formula	space group	case	theory	remark	E_seg per Mg atom (bulk → relaxed cleavage surface, negative values weaken cohesion) [eV]	relaxed (W_sep − W_sep,pure)/W_sep,pure [%]
rhodium metal	Fm-3m, No. 225	(111) cleavage with Mg replacing Rh atoms at the fracture plane, 4.0 Mg atoms/nm² (1 per 4 primitive surface cells), charge-neutral supercell, cleaved between atomic layers 2.19 Å apart	RPBE on rescaled r2SCAN geometries	the same calculation in r2SCAN missed its lab check; may be of another magnetic state	-0.33	-5.6